Q: What does r2SCAN+D3(BJ) give for Cl at the O position in MoCs3O3F3 in R3, no. 146 (1 in 9)?
A: The net μ_spin per cell is 1 μ_B.

Q: What does SOGGA11 give for a neutral B vacancy in Ni5YB2 in Immm, no. 71 (32-atom cell, from the pure elements) (remark: doubtful: it includes the strain energy of another functional's geometry)?
A: The ΔEf is 1.28 eV.

Q: What does DFT (LDA) give for In3Sc6CdMg2 in C2/m, no. 12 (remark: doubtful: it includes the strain energy of another functional's geometry)?
A: The enthalpy of mixing ΔH_mix from the P4/mmm end members MgSc2In and CdSc2In is 6.875 meV per atom.

Q: What does DFT (LDA) give for Au5Hf (110) in C2/m, no. 12 (14.4 Å film)?
A: The mean density of states in a window of roughly ±0.2 eV centred on EF is 0.404 states/eV per atom.